{"compound": "amorphous InGaZnO4 of low density (5.24 g/cm³)", "system": "O atom (bonded to 2 In and 1 Ga; 3.14 Å from the defect) at interstitial H (charge -1; as a hydroxyl; nearest metals Zn at 2.4 Å, In at 2.6 Å, In at 3.0 Å, Ga at 3.2 Å and Ga at 3.2 Å)", "method": "r2SCAN", "remark": "not checked against measurements; a learned potential made the glass; metals trap two of the electrons, and in HSE06 such forms are almost never as stable as charge +1; includes a lasting rearrangement of the glass; without the cell's charged background, about 0.2 eV higher per unit of positive charge; with the core hole its sign may differ", "initial-state O 1s binding-energy shift (relative to its element's mean in the defect-free film) [eV]": 0.42, "initial-state O 1s binding-energy shift (relative to the same atom without the defect) [eV]": -0.15}